Calculated properties

Task: estimate the PBEsol result for Mo (space group Im-3m).
Answer: mean density of states in a window of roughly ±0.4 eV centred on EF 0.672 states/eV per atom

Q: What does r2SCAN give for a neutral O interstitial in Co2NiSi6 (space group C2/m) (36-atom cell)?
A: The mean density of states in a window of roughly ±0.4 eV centred on EF is 0.193 states/eV per atom.